| crystal | symmetry | system | theory | mean atomic volume [Å³ per atom] |
|---|---|---|---|---|
| PoGa2S4 | I4/m | +2.4% biaxial strain in the (001) plane | GGA-PBEsol | 24.6 |
| CsKCd2P2 | C2/m | - | r2SCAN+D3(BJ)-ATM | 29.6 |
| Ca2LiPSe | P4/mmm | -3% biaxial strain in the (001) plane | r²SCAN | 24.7 |
| SnPb2SSe2 | P-3m1 | - | r²SCAN | 27.8 |